LiYCu2P2 (lithium yttrium copper phosphide) (P-3m1) was studied in HSE06 with spin–orbit coupling, where its Seebeck coefficient Sa of the undoped material at 300 K equals 1 μV K⁻¹, its Seebeck coefficient Sa of the undoped material at 600 K equals 2 μV K⁻¹, its Seebeck coefficient Sa of the undoped material at 900 K equals 6 μV K⁻¹, its Seebeck coefficient Sc of the undoped material at 300 K equals -36 μV K⁻¹, its Seebeck coefficient Sc of the undoped material at 600 K equals -62 μV K⁻¹ and its Seebeck coefficient Sc of the undoped material at 900 K equals -73 μV K⁻¹.